Simulation summary

InAl3As4 (P-43m) (+1.6% uniaxial strain along [001]) was studied in PET-MAD-S 1.6 (machine-learned potential), where its E<sub>strained</sub> − E<sub>unstrained</sub> equals 1.372 meV/atom and its longitudinal stress in uniaxial tension (+) or compression (−) equals 1.095 GPa.
Within hybrid DFT (HSE06), tetragonal YGaO<sub>2</sub>S (P4mm) is found to have an atomic volume of 15.4 Å3/atom.
Hf4Si2CN (P-3m1) was studied in DFT (PBEsol), where its electronic density of states near the Fermi level (within about 0.2 eV) equals 0.330 states/eV per atom, its G<sub>VRH</sub> equals 112.6 GPa, its VRH-averaged elastic modulus E equals 280.1 GPa, its C11 equals 297.9 GPa, its C12 equals 99.18 GPa and its C13 equals 131.8 GPa.
Within mBEEF, cubic La<sub>2</sub>CuGe (Fm-3m) is found to have an atomic volume of 25.0 Å3/atom.
CsLiPdO2 (C2/m) was studied in DFT (PBEsol), where its minimum optical phonon frequency ω<sub>min</sub> at the Γ point (imaginary modes negative) equals -28.64 1/cm.
Within vdW-DF3-opt2, tetragonal Na<sub>2</sub>HgSiTe<sub>4</sub> (I-42m) is found to have an atomic volume of 35.6 Å3/atom.
Within DFT (PBEsol), monoclinic Li<sub>2</sub>SiSe<sub>2</sub>S (Cc) is found to have a G<sub>VRH</sub> of 13.77 GPa, a VRH-averaged elastic modulus E of 36.31 GPa, a largest normal-mode wavenumber at the simulation cell's Brillouin-zone center of 540.7 1/cm, an enthalpy of mixing ΔH<sub>mix</sub> from the Cc end members Li<sub>2</sub>SiSe<sub>3</sub> and Li<sub>2</sub>SiS<sub>3</sub> of -2.719 meV/atom, a polycrystalline Poisson's ratio ν (Hill average) of 0.319 and a longitudinal wave speed c<sub>L</sub> in a polycrystal of 4.144 km/s.
rhombohedral Nb<sub>2</sub>AuC (R-3m) was studied in DFT (r2SCAN), where its electronic density of states near the Fermi level (within about 0.2 eV) equals 0.499 states/eV per atom and its average Fermi velocity equals 4.846 10⁵ m/s.
Within optB86b-vdW, tetragonal Mg<sub>3</sub>Cu<sub>4</sub>Al (P4/mmm) (constrained to the Mg<sub>3</sub>Rh<sub>4</sub>Al lattice) is found to have an electronic density of states near the Fermi level (within about 0.2 eV) of 0.267 states/eV per atom.
Within hybrid DFT (HSE06), orthorhombic IrSi<sub>2</sub> (Cmce) is found to have an electronic density of states near the Fermi level (within about 0.4 eV) of 0.173 states/eV per atom.
Within MS-PBEl, tetragonal Ti<sub>2</sub>Ru<sub>3</sub>Al (P4/mmm) is found to have an enthalpy of formation of -0.84 eV per atom.
hexagonal LaCu<sub>2</sub>Ga<sub>3</sub> (P6/mmm) was studied in PET-OMat-S (machine-learned potential), where its minimum optical phonon frequency ω<sub>min</sub> at the Γ point (imaginary modes negative) equals 71.01 1/cm.
Within DFT (PBEsol), ZrTaAlC (P-6m2) is found to have an enthalpy of formation of -0.66 eV per atom.
orthorhombic K<sub>3</sub>RbBr<sub>4</sub> (Cmmm) (constrained to the K<sub>3</sub>RbCl<sub>4</sub> lattice) was studied in DD-RSH-CAM, where its computed band gap E<sub>g</sub> equals 7.97 eV.
Within DFT (r2SCAN), CsNdO2 (R-3m) (at 8 GPa) is found to have a minimum optical phonon frequency ω<sub>min</sub> at the Γ point (imaginary modes negative) of 58.47 1/cm.
orthorhombic CsNO<sub>3</sub> (Pmmn) (ε<sub>biax</sub> = +2% in the (100) plane) was studied in r²SCAN+D3(BJ), where its minimum optical phonon frequency ω<sub>min</sub> at the Γ point (imaginary modes negative) equals 44.70 1/cm, its average high-frequency dielectric constant equals 2.402 and its directionally averaged long-wavelength refractive index equals 1.550. Measurements on unstrained CsNO3 (hexagonal, P31) find a refractive index of 1.55.